Simulation summary

hafnium germanate (HfGeO4) (space group I-4m2, no. 119), (100) surface plane, 5.8 Å film; PBE; surface energy 0.74 J/m2
NbMoS4 (niobium molybdenum sulfide) (space group P-3m1, no. 164), substitutional As on the S site (site 2 of 4), 12.5% As; r²SCAN+D3(BJ); lattice constant a 3.205 Å; lattice constant c 25.18 Å; mean distance from the doped site to its 3 nearest neighbours 2.792 Å; change in volume per atom 0.266 %